Calculated properties

formula & system & method & remark & result \\
\hline
O-deficient, Tb-doped monoclinic ZrO$_2$ (P21/c), 6.25% of cation sites holding Tb and 1.56% of O sites empty for charge neutrality & zero pressure, one Zr$_{30}$Tb$_2$O$_{63}$ SQS & r²SCAN+rVV10 & - & average Born effective charge of Tb 3.96 e; average Born effective charge of Zr 5.27 e; average Born effective charge of O -2.63 e \\
tetragonal P42/nmc HfO$_2$ with Tb substituting 12.5% of the cation sites and charge-compensating vacancies on 3.12% of the O sites & zero pressure, one Hf$_{28}$Tb$_4$O$_{62}$ SQS & r²SCAN+rVV10 & the tetragonal cell is distorted, and is tetragonal only on average; the cell is held, and may deform if free & average Born effective charge of Tb 4.01 e; average Born effective charge of Hf 5.20 e; average Born effective charge of O -2.61 e \\